In3S in R-3m was studied in OFR2, where its near-Fermi-level density of states (DOS, window half-width ≈ 0.2 eV) equals 0.339 states/eV per atom and its average Fermi velocity equals 8.814 10⁵ m/s.
Within HSE, Al1 Sr3 in P4/mmm is found to have a near-Fermi-level density of states (DOS, window half-width ≈ 0.2 eV) of 0.743 states/eV per atom and an average Fermi velocity of 4.166 10⁵ m/s.
Within WC, BaLaZn3In in P3m1 is found to have a near-Fermi-level density of states (DOS, window half-width ≈ 0.2 eV) of 0.815 states/eV per atom.
Hf2 In1 N1 in R-3m was studied in GGA-PBEsol, where its near-Fermi-level density of states (DOS, window half-width ≈ 0.2 eV) equals 0.372 states/eV per atom, its average Fermi velocity equals 4.417 10⁵ m/s, its G_H equals 87.47 GPa, its E_VRH equals 220.6 GPa, its ħω_p (directional average) equals 4.128 eV and its in-plane Drude plasma frequency equals 4.188 eV.
Co3 Ni2 Pt1 in P4/mmm was studied in OFR2, where its near-Fermi-level density of states (DOS, window half-width ≈ 0.2 eV) equals 1.003 states/eV per atom, its spin polarisation in the vicinity of the Fermi level equals -68.83 % and its maximum atom-resolved spin moment equals 1.804 Bohr magnetons.
Within revTPSS, delta1-molybdenum mononitride (+3.6% shear strain between [11-20] and [0001]) is found to have a near-Fermi-level density of states (DOS, window half-width ≈ 0.2 eV) of 0.562 states/eV per atom, an average Fermi velocity of 6.050 10⁵ m/s, an elastic strain energy of 4.848 meV/atom and a stress in shear of 4.582 GPa.
NbSi2 (niobium disilicide) in Cmcm (-1.2% biaxial strain in the (001) plane) was studied in rVV10, where its near-Fermi-level density of states (DOS, window half-width ≈ 0.2 eV) equals 0.439 states/eV per atom, its elastic strain energy equals 3.829 meV/atom and its average of the two in-plane principal stresses (tension taken as positive) equals -3.216 GPa.
Within PBEsol+SOC, Au1 Ge1 La1 in P-6m2 is found to have a near-Fermi-level density of states (DOS, window half-width ≈ 0.2 eV) of 0.706 states/eV per atom.
Ca2 Cu1 In1 in P4/mmm was studied in LAK, where its near-Fermi-level density of states (DOS, window half-width ≈ 0.2 eV) equals 0.631 states/eV per atom.
Within LDA (VWN), TeO2 (tellurium dioxide) in Aea2 is found to have a near-Fermi-level density of states (DOS, window half-width ≈ 0.2 eV) of 0.043 states/eV per atom.
Al1 As1 Ga2 N2 in Cm was studied in GGA-PBEsol, where its near-Fermi-level density of states (DOS, window half-width ≈ 0.2 eV) equals 0.078 states/eV per atom, its G_H equals 69.24 GPa, its E_VRH equals 176.6 GPa, its Poisson's ratio (Hill) equals 0.275, its empirical Vickers hardness estimate equals 10.46 GPa and its polycrystalline P-wave velocity equals 6.493 km s⁻¹.
Co3 Ni1 in Pm-3m (at 6 GPa) was studied in HSE, where its near-Fermi-level density of states (DOS, window half-width ≈ 0.2 eV) equals 0.403 states/eV per atom, its spin polarisation in the vicinity of the Fermi level equals -38.39 % and its maximum atom-resolved spin moment equals 2.054 Bohr magnetons.